Calculated properties

| compound | space group | system | theory | remark | result |
|---|---|---|---|---|---|
| Zr₂VAuN | P4/mmm | vanadium-site chromium (Cr(V)), 25% Cr-doped | DFT (LDA) | doubtful | density of states within about 0.4 eV of the Fermi energy 0.773 states/eV per atom; spin polarization P close to the Fermi level -0.04 %; total magnetization of the cell 0.240 Bohr magnetons; highest spin moment of any atom 1.316 Bohr magnetons |
| (1 0 0) Nb₂Co₂In surface | P4/mbm | 14.0 Å thick layer | r²SCAN+rVV10 | - | E_surf 2.6 J m⁻² |
| Pb₂Cd₅Te₇ | P1 | neutral missing tellurium atom (V(Te)) (site 1 of 7), 28-atom supercell, referenced to the pure elements | TM | doubtful: it includes the strain energy of another functional's geometry | formation energy 2.0 eV |
| CaLaAsSe | R3m | (11-20) surface, 8.6 Å film | HISS | - | E_vac − E_CBM 2.7 eV |
| VCo₃Ni₄ | I4/mmm | - | DFT-PBEsol | - | density of states within about 0.2 eV of the Fermi energy 1.142 states/eV per atom; spin polarization P close to the Fermi level -43.89 %; Voigt–Reuss–Hill shear modulus 119.6 GPa; polycrystalline Young's modulus (Hill) 307.6 GPa; elastic stiffness constant C11 339.1 GPa; elastic stiffness constant C12 204.3 GPa |
| Hf2ZrS3Se3 | Cm | - | HSE06+D3 | - | avg. distance from Hf to its 6 NNs 2.589 Å; avg. distance from Zr to its 6 NNs 2.634 Å |
| double perovskite Ba₂MoNiO₆ | - | neutral nickel-on-molybdenum antisite (Ni(Mo)), 40-atom supercell, referenced to the pure elements | DFT-PBEsol | not the ground state | formation energy 7.6 eV |
| In2Ga2AsSb3 | Amm2 | neutral Ga vacancy (next to 2 As and 2 Sb), 32-atom cell, from the pure elements | DFT-HSE06 | doubtful: it includes the strain energy of another functional's geometry | formation energy 3.1 eV |